Q: What does DD-RSH-CAM with spin-orbit coupling give for Cu2BaO2 in I4_1/amd?
A: The calculated DD-RSH-CAM minimum direct gap minus fundamental gap is 0.00 eV.

Task: estimate the DFT (r2SCAN) result for Ba3Pt4In4 in Immm.
Answer: heat of formation -0.83 eV atom⁻¹

Task: estimate the DFT (r2SCAN) result for ZnCd3S4 in P-43m.
Answer: r2SCAN electronic dielectric constant 5.51

Q: What does AMSET (on r2SCAN's bands) give for FePS in P2_1/c (wavelength: 850, thickness: 800, diameter: 10, bias: 2.8, gap: HSE06, bands: semilocal)?
A: The electron mobility (μe) in the PD is 52.5 cm2/V·s and the photodiode hole mobility μh is 55.8 cm2/V·s.